Calculated properties

formula  symmetry  functional  me* [m₀]
CsAmCl6  R-3m, #166  r2SCAN+rVV10  2.50
Na2Zn3SnP4  Cm  r2SCAN  0.19